Computed values

TlCuPaS₃ [No. 63] by DFT (r2SCAN) => principal component of the electric field gradient at the thallium site 3.46 ×10²¹ V/m², electric field gradient asymmetry η at the thallium nucleus 0.82, principal component of the electric field gradient at the copper site -0.84 ×10²¹ V/m², electric field gradient asymmetry η at the copper nucleus 0.52, magnitude of CQ(Cu) 4.49 MHz, highest nuclear quadrupole resonance frequency of copper 2.34 MHz
Zr₂Cr₄Si₅ [No. 72] by DFT (r2SCAN) => principal component of the electric field gradient at the zirconium site -3.14 ×10²¹ V/m², electric field gradient asymmetry η at the zirconium nucleus 0.43, magnitude of CQ(Zr) 13.3 MHz, highest nuclear quadrupole resonance frequency of zirconium 3.87 MHz
Hf₂Al₃Si₂ [No. 12] by DFT (r2SCAN) => principal component of the electric field gradient at the hafnium site -12.9 ×10²¹ V/m², electric field gradient asymmetry η at the hafnium nucleus 0.13, magnitude of CQ(Hf) 1055 MHz, highest nuclear quadrupole resonance frequency of hafnium 226 MHz, principal component of the electric field gradient at the silicon site 0.89 ×10²¹ V/m², electric field gradient asymmetry η at the silicon nucleus 0.79
Rb₃IO₅ [No. 63] by DFT (r2SCAN) => principal component of the electric field gradient at the iodine site -4.42 ×10²¹ V/m², electric field gradient asymmetry η at the iodine nucleus 0.62, magnitude of CQ(I) 73.6 MHz, highest nuclear quadrupole resonance frequency of iodine 20.7 MHz
C22H18N2O4 [P-1] by r2SCAN+rVV10 => principal component of the electric field gradient at the nitrogen site -7.40 ×10²¹ V/m², electric field gradient asymmetry η at the nitrogen nucleus 0.12, magnitude of CQ(N) 3.66 MHz, highest nuclear quadrupole resonance frequency of nitrogen 2.85 MHz
Ba2CaGa [P4/mmm] by DFT (r2SCAN) => principal component of the electric field gradient at the barium site 1.35 ×10²¹ V/m², electric field gradient asymmetry η at the barium nucleus 0.00, magnitude of CQ(Ba) 7.68 MHz, highest nuclear quadrupole resonance frequency of barium 3.84 MHz, principal component of the electric field gradient at the calcium site 1.18 ×10²¹ V/m², electric field gradient asymmetry η at the calcium nucleus 0.00
YMg₇Ag₅ [No. 44] by DFT (r2SCAN) => principal component of the electric field gradient at the yttrium site 0.54 ×10²¹ V/m², electric field gradient asymmetry η at the yttrium nucleus 0.65
LaRhZnSi₂ [No. 119] by DFT (r2SCAN) => principal component of the electric field gradient at the lanthanum site 1.06 ×10²¹ V/m², electric field gradient asymmetry η at the lanthanum nucleus 0.00, magnitude of CQ(La) 5.29 MHz, highest nuclear quadrupole resonance frequency of lanthanum 1.13 MHz, principal component of the electric field gradient at the rhodium site -2.69 ×10²¹ V/m², electric field gradient asymmetry η at the rhodium nucleus 0.00
C₁₀H₁₂CoN₂O₈P₂ [No. 2] by r2SCAN+rVV10 => principal component of the electric field gradient at the cobalt site -9.60 ×10²¹ V/m², electric field gradient asymmetry η at the cobalt nucleus 0.82, magnitude of CQ(Co) 97.5 MHz, highest nuclear quadrupole resonance frequency of cobalt 19.4 MHz
Zr₂NbS₆ [No. 12] by r2SCAN+rVV10 => principal component of the electric field gradient at the zirconium site -2.45 ×10²¹ V/m², electric field gradient asymmetry η at the zirconium nucleus 0.64, magnitude of CQ(Zr) 10.4 MHz, highest nuclear quadrupole resonance frequency of zirconium 2.93 MHz, principal component of the electric field gradient at the niobium site -5.75 ×10²¹ V/m², electric field gradient asymmetry η at the niobium nucleus 0.90
HfZnSi [No. 62] by DFT (r2SCAN) => principal component of the electric field gradient at the hafnium site -8.69 ×10²¹ V/m², electric field gradient asymmetry η at the hafnium nucleus 0.06, magnitude of CQ(Hf) 708 MHz, highest nuclear quadrupole resonance frequency of hafnium 152 MHz, principal component of the electric field gradient at the zinc site 2.89 ×10²¹ V/m², electric field gradient asymmetry η at the zinc nucleus 0.33
sulfospurrite (Ca₅Si₂O₈(SO₄)) by DFT (r2SCAN) => principal component of the electric field gradient at the silicon site 1.56 ×10²¹ V/m², electric field gradient asymmetry η at the silicon nucleus 0.52, principal component of the electric field gradient at the sulfur site -0.75 ×10²¹ V/m², electric field gradient asymmetry η at the sulfur nucleus 0.72, magnitude of CQ(S) 1.26 MHz, highest nuclear quadrupole resonance frequency of sulfur 0.680 MHz